Computed values

At the PBE0-D3(BJ) on r2SCAN+rVV10 geometries level, the reaction Sn-O + HCl → Sn-Cl + H-O of one molecule with one Sn-O bond in a-SnO2 (attack at the Sn of one SnO6 unit, 2.05 Å bond taken as typical, leaving O shared by 3 Sn at 102° and 130° to this bond) (remark: a learned potential made the glass; the molecule falls apart with no barrier) shows a theoretical gap of the cell at Γ (in the product) of 2.96 eV.
At the r2SCAN+rVV10 level, one NH3 molecule on free-standing monolayer h-BN with a 13-atom hole (the three rings about one B) whose 9 rim atoms each carry one H (at the transition state for passing through) shows a longest N-H bond length in the molecule of 1.017 Å, a widening of the opening (mean in-plane move of the nearest atoms away from the guest) of -0.01 Å, a largest displacement of an atom of the sheet of 0.85 Å, a deformation energy of the sheet of 0.02 eV and a net spin moment of 0.00 μB.
According to HSE06 ΔSCF on r2SCAN+rVV10 geometries, a C atom (bonded to H, 2 C and Mg; one of 7 alike) of intact adsorbed MgCp2 on clean GaAs(110) slab (surface coverage 0.74 nm⁻²) (remark: not checked against measurements; partly dissociated, with a bond stretched by over 18%) has a core-level C 1s binding-energy shift (relative to C bonded to H, 2 C and Mg in gaseous MgCp2) of -0.99 eV.
At the rev-vdW-DF2 level, NH2 adsorbed on Ir(211) precovered with 1.6 hfac per nm² (1.82 nm² cell, hfac: hexafluoroacetylacetonate) shows a shortest bond from adsorbate N to surface Ir of 2.08 Å and a N-H bond length within the adsorbate of 1.02 Å.
According to harmonic transition-state theory on optB88-vdW//rev-vdW-DF2, the reaction Ta(NH2)I3* + H* → Ta(NH2)I2* + HI* on N-terminated ε-TaN(10-11) (remark: the same calculation in rev-vdW-DF2 missed its lab check on barriers; the path's real top is probably higher; only an estimate, as no saddle converged) has a log10 of the forward rate constant in s⁻¹ (200 °C, per site at unit coverages) of -9.2, a log10 of the forward rate constant in s⁻¹ (300 °C, per site at unit coverages) of -5.3, a log10 of the forward rate constant in s⁻¹ (400 °C, per site at unit coverages) of -2.6 and a log10 of the backward rate constant in s⁻¹ (300 °C, per site at unit coverages) of 11.2.
At the CCSD(T)//ωB97X-D3(BJ) level, the gas-phase ion-pair formation e⁻ + SnH(OMe)3 → SnH(OMe)2⁻ + OCH3⁺ (rearranged) + e⁻ (remark: not checked against measurements) shows a thermochemical threshold energy at 0 K of 7.96 eV.
According to DFT (PBEsol), the band of the twist of CH2 bonded to C and N (mixed with the twist of CH2 bonded to two C; the lower in wavenumber of 2 such; one mode per cell) at the reacting site after the step O-H* + SiMe3(NC4H8) → O-SiMe2(NC4H8)* + CH4 on (101) surface of α-cristobalite SiO2 with 4.9 Q³ silanols/nm² (supercell cross-section 1.6 nm²) (remark: such values missed their lab check in r2SCAN+rVV10; the product may have lower forms) has a harmonic wavenumber of 1179 cm-1.
According to r2SCAN on r2SCAN+rVV10 geometries, a surface Mo atom (bonded to 10 Mo, and to 2 C of the adsorbate; 0.1 Å above the adsorbate-free surface's top heavy atom; one of 3 alike) beside intact adsorbed NiCp2 on clean Mo(110) (surface coverage 0.89 nm⁻²) (remark: partly dissociated, with a bond stretched by over 18%; at best metastable, as a reacted form is lower) has a Bader charge of Mo (ground state) of 0.30 e, a Bader charge of Mo (with the core hole, counting its charge) of -0.17 e and a range of the initial-state Mo 3d5/2 shifts over the like atoms (highest less lowest) of 0.08 eV.
According to HSE06 hybrid DFT, the (Li_{i}–Al_{Hf}) defect complex in baddeleyite-type hafnium oxide (charge +1, spin 1/2, about C1 symmetry, nucleus: O with 1 Al at 1.90 Å, 1 Li at 1.92 Å, 1 O at 2.17 Å and 2 Hf at 2.20 to 2.74 Å, with the most spin) has a net p spin on the atom (in its PAW sphere) of 0.440 electrons.
According to r2SCAN+rVV10, the reaction Si3H8(g) → Si3H7* + H* (dissociative adsorption) at the two atoms of one dimer (bare Si and bare Si) on (2×1)-reconstructed Si(001) slab with the remaining surface sites capped by Cl atoms (slab area 2.36 nm² per cell) (remark: its k-points omit Γ, so the gap may be too wide) has a highest occupied level of the slab (before the step, relative to vacuum) of -6.06 eV and a lowest unoccupied level of the slab (before the step, relative to vacuum) of -4.90 eV.
According to PBEsol ΔSCF on r2SCAN geometries, the (S_{C}–Mg_{C}) defect complex in carbon (C) in Fd-3m, No. 227 (charge 0, atom: Mg with 9 C at 1.80 to 2.29 Å and 1 S at 2.15 Å, part of the defect) (remark: such values missed their lab check, which had only other elements; one k-point can split like atoms by about 0.3 eV; the frozen core may make Mg's shifts 10 to 20% too large) has a core-level Mg 2p binding-energy shift (relative to Mg on C's site at charge -2) of 3.52 eV.
According to r2SCAN meta-GGA, diffusion of the pair of substitutional S and a vacancy on Ni sites along the coincidence interface of NiAl(110) with N-terminated wurtzite AlN(000-1) (matched at 8:11 surface cells, rotated by 12.4°, AlN strained by 3.7% and -2.7%) (remark: this method missed its lab check; an idealized interface; a path might leave an antisite behind; a lower path may exist) has a migration barrier (along [001]) of 3.52 eV, a migration barrier (along [1-10]) of 2.46 eV, a migration barrier in the easiest direction minus the bulk's of -0.42 eV and a migration barrier in the easiest direction minus the bulk's, plus the segregation energy of -4.18 eV.
According to r2SCAN meta-GGA, F on N's site with added H near the interface of Al2O3 on GaN(0001) (4.7 Å into the GaN from interface 1, the Ga face, (0001), of GaN against Al2O3) (remark: one site in one model; a metastable level in HSE06; its depth differs with its charge; the same calculation in HSE06 missed its lab check) has a transition level above valence band of GaN (+3/+2) of 1.96 eV.
At the DD-PBE0 level, substitutional Cl at the O site in a-InGaZnO with In:Ga:Zn = 3:1:1 (O site originally coordinated by three In atoms at 2.06, 2.06 and 2.17 Å) (remark: a learned potential made the glass; not checked against measurements; one site in one model) shows a reaction energy of filling the O vacancy (negative if favourable) (from ½Cl2, charge 0 when empty and +1 when filled, Fermi level at the conduction band minimum) of -1.46 eV.
According to binary-encounter-Bethe (BEB) theory on G0W0 levels//ωB97X-D3(BJ), gaseous Ta(OMe) (name: methoxotantalum) (remark: not checked against measurements) has an electron-impact ionization rate coefficient (Maxwellian electrons, kT = 2 eV) of 2.7e-15 m³/s, an electron-impact ionization rate coefficient (Maxwellian electrons, kT = 3 eV) of 1.1e-14 m³/s, an electron-impact ionization rate coefficient (Maxwellian electrons, kT = 5 eV) of 4e-14 m³/s and an electron-impact ionization rate coefficient (Maxwellian electrons, kT = 10 eV) of 1.3e-13 m³/s.
At the rev-vdW-DF2 level, SiH3Cl_ad on the CoSi(100) facet terminated by both Co and Si and already bearing Cl adatoms at an areal density of 8.5 nm⁻² (cell cross-section 1.17 nm^2) (remark: this method missed its lab check on clean surfaces; the surface itself rearranges; an adsorbed state may be short-lived) shows an adsorption energy (negative if bound) of -0.28 eV.
At the r2SCAN+rVV10 level, the reaction SH* → S* + H* (decomposition of an adsorbed fragment; the group's H moves to a surface Ge atom that is bonded to its site, and its S atom bonds to a surface Ge atom that is two bonds from its site) at neighbouring atoms of two dimers in one row (Ge-SH and Ge-H) on otherwise unpassivated Ge(001)-(2×1) (periodic surface cell, 2.56 nm²) shows a zero-point correction to the activation barrier of -0.08 eV.
According to r2SCAN on r2SCAN+rVV10 geometries, intact adsorbed MoCl5 on clean Ta(110) (surface coverage 0.81 nm⁻²) (remark: at best metastable, as a reacted form is lower) has a work function with the adsorbate of 5.18 eV.
At the r2SCAN on HSE06 geometries level, the (O_{i}–La_{Al}) defect complex in alpha-alumina (charge +1, spin 1/2, about C1 symmetry, nucleus: O with 4 Al at 1.86 to 2.02 Å, 2.34 Å from the atom with the most spin) shows a quadrupole coupling eQVzz/h of ¹⁷O of 1.57 MHz and a net spin on the atom (in its Voronoi cell) of 0.107 electrons.
At the PBE0-D3(BJ)//ωB97X-D3(BJ) level, the gas-phase dissociative ionization e⁻ + GaCl(NMe2)2 → GaCl(NMe2) + NMe2⁺ (rearranged) + 2 e⁻ (remark: not checked against measurements) shows a thermochemical threshold energy at 0 K of 8.84 eV.
At the HSE06 hybrid DFT level, the (Si_{Hf}–C_{O}) defect complex in ordered Hf0.5Zr0.5O2 in Pc, No. 7 (polar orthorhombic phase, Hf and Zr in alternate (001) planes, charge +1, spin 1/2, on the O site with 2 Hf and 1 Zr at a mean 2.11 Å, about C1 symmetry, nucleus: Zr with 7 O at 2.09 to 2.26 Å, 3.12 Å from the atom with the most spin) (remark: the isotropic part lacks core polarization) shows an axial ⁹¹Zr hyperfine coupling b (A∥ = a + 2b) of -1.71 MHz.
According to r2SCAN meta-GGA, Ge-doped α-Ga2O3 (space group R-3c), 1.56% Ge on the Ga sublattice, 6.5×10²⁰ cm⁻³ (neutral dopants in a periodic supercell, undoped r2SCAN lattice parameters, without SOC) (remark: not checked against measurements) has a Fermi level above the conduction band edge (undoped host with as many electrons in jellium) of 0.885 eV.
At the DD-PBE0 on HSE06 geometries level, Ru on Al's site in wurtzite AlN in P63mc (charge 0, spin 1/2, about C1 symmetry, nucleus: Al with 4 N at 1.88 to 1.91 Å, 3.21 Å from the atom with the most spin) shows a quadrupole coupling eQVzz/h of ²⁷Al of 3.06 MHz and a net spin on the atom (in its Voronoi cell) of 0.003 electrons.
According to ωB97X-D3(BJ), the gas-phase protolysis Ni(CH2CHCH2)2 + CH3CH2OH → Ni(CH2CHCH2)(CH3CH2O) + CH3CHCH2 has a Ni-O distance (new bond in the first product) of 1.74 Å, a Ni-O Mayer bond order (new bond in the first product) of 0.89, a Hirshfeld charge on the Ni in the first product of 0.19 e, a H-C distance (new bond in the second product) of 1.10 Å and a H-C Mayer bond order (new bond in the second product) of 0.96.